{"formula": "NbIrLi", "sg": "P6̄2m", "case": "keeping the NbIrZn lattice", "xc": "HSE06", "theoretical band gap [eV]": 0.00}
{"formula": "NbNi₅", "sg": "F4̄3m", "case": "pressure: 4 GPa", "xc": "OFR2", "theoretical band gap [eV]": 0.00}
{"formula": "TiO₂", "sg": "I4̄", "case": "keeping the GeO₂ lattice", "xc": "WC", "theoretical band gap [eV]": 3.94, "expt.": "unstrained TiO2 (anatase, I41/amd): band gap 3.2 eV"}
{"formula": "Ca₂TeF₂", "sg": "Fmmm", "xc": "HSE06", "theoretical band gap [eV]": 2.27}
{"formula": "B1 YN", "case": "biaxial ε_∥ = +0.5%, (001) plane", "xc": "TASK", "theoretical band gap [eV]": 1.05, "expt.": "unstrained YN (Fm-3m): band gap 1.5 eV"}
{"formula": "stannite Cu₂ZnGeS₄", "sg": "I4̄2m", "case": "+1.6% strain applied along the [001] axis", "xc": "HSE06", "theoretical band gap [eV]": 1.70, "expt.": "unstrained Cu2ZnGeS4 (stannite, I-42m): band gap 2.25 eV (300 K, direct)"}
{"formula": "CoNiGeSi", "sg": "Pmn2₁", "case": "keeping the IrNiGeSi lattice", "xc": "HSE03+SOC", "theoretical band gap [eV]": 0.00}
{"formula": "1T-PtS₂", "case": "pressure: 1.5 GPa", "xc": "QSGW", "theoretical band gap [eV]": 0.75, "expt.": "PtS2 (P-3m1) at ambient pressure: band gap 0.95 eV (layer-type structure)"}